NbWNi6 (space group Pmm2), partner: Ru(0001), face: (1 0 0) by r²SCAN+rVV10 → W_ad on Ru(0001) (r²SCAN+rVV10) 5.28 J/m^2
NiAlGe (space group F-43m) by r²SCAN+rVV10 → W_ad on Ru(0001) (r²SCAN+rVV10) 3.78 J/m^2
La2Ni2Si (space group Immm) by r²SCAN+rVV10 → W_ad on Ru(0001) (r²SCAN+rVV10) 2.16 J/m^2, r2SCAN+rVV10 interfacial energy with Ru(0001) 2.05 J/m^2, ratio of work of adhesion to work of cohesion for the interface with Ru(0001) (DFT, r2SCAN+rVV10) 0.335